{"formula": "bare Au(100) following iodine adsorption, 3.0 × 10¹⁴ cm⁻² I added", "case": "reaction 1/2 I2(g) → I(surface), periodic surface cell, 1.34 nm² in area", "xc": "RPBE//r2SCAN+rVV10", "remark": "r2SCAN+rVV10 missed its lab check", "mean reaction energy (from zero up to this coverage) [eV]": -0.72, "mean reaction energy (from 0.7 per nm² up to this coverage) [eV]": -0.71}
{"formula": "amorphous Ga2O3 with one O atom replaced by F", "case": "O site with O–Ga bonds of 1.84, 1.84 and 1.91 Å before defect formation, ε_F at the CBM, μ = ½E(F2) and ½E(O2)", "xc": "HSE06 (relaxed in HSE06)", "remark": "a learned potential made the glass; not checked against measurements; one site in one model; may include the glass's own relaxation; includes a lasting rearrangement of the glass", "formation energy (charge +1) [eV]": 0.51}
{"formula": "ZrHfO4", "sg": "Pc", "case": "Sr incorporated on the Hf sublattice (Sr_Hf), overall spin moment 1 μB when the defect charge is +1, 0 μB when it is 0", "xc": "HISS", "remark": "the same atoms are lower as another defect", "mass-weighted displacement ΔQ between the charge states (+1/0) [amu^½ Å]": 2.87, "largest displacement of an atom between the charge states (+1/0) [Å]": 0.20}
{"formula": "Hf", "sg": "P6_3/mmc", "case": "interstitial F (F_i) diffusion, fastest diffusion direction, nearly isotropic, p(HF) = p(H2) = 1 bar, assuming a dilute solution and no compound formation", "xc": "r2SCAN + harmonic transition-state theory", "remark": "not checked against measurements; beyond the dilute limit, so only a formal value", "log10 of the permeability in atoms/(m s) (100 °C)": 13.4, "log10 of the permeability in atoms/(m s) (400 °C)": 15.4, "log10 of the permeability in atoms/(m s) (800 °C)": 16.4}